Calculated properties

Q: What does r2SCAN give for Ra6ThO8 (radium thorium oxide) (space group Fm-3m, no. 225)?
A: The bulk modulus is 67 GPa.